When the initial uptake of dichlorobis(cyclopentadienyl)hafnium after the inhibitor acetylacetone (enol) (100 Pa; a full layer wherever it stays) on pristine Ru(0001) compared to a-HfO2 with a surface OH density of 6.7 per nm² (precursor partial pressure 10 Pa) is calculated with transition-state theory on r²SCAN+rVV10 (no better than guessing on published processes) (remark: this method missed its lab check on sticking probabilities; first steps on ideal surfaces, not a film's selectivity; one patch of a glass that a learned potential made; the limits are for a further step that takes 1 s or no time; this approach missed its lab check on selectivity; uptake on HfO2 is rough; uptake on Ru(0001) is rough), the lower limit of log10 of the uptake-rate ratio Ru(0001)/HfO2 at 350 °C is 9.2 and the upper limit of the common logarithm of the uptake rate on Ru(0001) divided by that on HfO2, 350 °C is 11.7.